Computed values

At the r2SCAN level, a (111)-oriented cubic Laves phase EuPt2 surface (terminated by half a plane of Pt, with Eu beneath) shows a work function of 2.91 eV.